DFT results

N12 predicts that HgZn3Se2Te2 (#156) (+3% axial strain in the [11-20] direction) has a min. optical phonon freq. at Γ (imag. as negative) of 23.85 1/cm.
r²SCAN predicts that InBiO4 (#13) (ε_biax = -1.5% in the (001) plane) has a min. optical phonon freq. at Γ (imag. as negative) of 104.9 1/cm.
SevenNet-l3i5 (machine-learned potential) predicts that Nb2C (P-3m1) has a min. optical phonon freq. at Γ (imag. as negative) of 162.6 1/cm.
GGA-PBEsol predicts that ordered Cs2S0.5Te0.5 (#166) has a min. optical phonon freq. at Γ (imag. as negative) of 30.89 1/cm, a mean electronic dielectric constant ε∞ of 3.676, a directionally averaged long-wavelength refractive index of 1.917 and a birefringence n∥ − n⊥ relative to the optic axis of 0.007.